## PdPb2F6 in C2/m, #12
HSE results
computed least direct gap: 3.69 eV

## CaLu2O4 in Fd-3m
HSE results
computed least direct gap: 5.53 eV

## BiYO2S in P3m1, #156
HSE06+D3 results
computed least direct gap: 3.82 eV
density: 7.16 g/cm³
energy above competing phases: 59 meV/atom

## wurtzite BeO in P63mc
HSE results
computed least direct gap: 9.63 eV
measured: band gap 10.6 eV

## YOAt in C2/m
HSE06+D3 results
computed least direct gap: 3.58 eV
density: 6.80 g/cm³
energy above competing phases: 35 meV/atom

## Sc16Sn4O19F18 in P1
HSE06+D3 results
computed least direct gap: 2.67 eV
density: 4.53 g/cm³
energy above competing phases: 38 meV/atom

## Al4As2Se3 in Imm2, #44
HSE results
computed least direct gap: 2.11 eV

## neodymium phosphate (NdPO4) in P21/c, #14
HSE results
remark: 4f levels left out
computed least direct gap: 7.54 eV

## LiSiBS4 in I-4, #82
r²SCAN results
computed least direct gap: 3.47 eV

## SnGa2O4Cl2 in C2/m, #12
HSE results
computed least direct gap: 4.59 eV

## trigonal cesium bismuth bromide
HSE results
computed least direct gap: 3.15 eV
measured: band gap 2.5 eV

## Nd3N2SeBr in Pnma, #62
HSE results
remark: 4f levels left out
computed least direct gap: 1.85 eV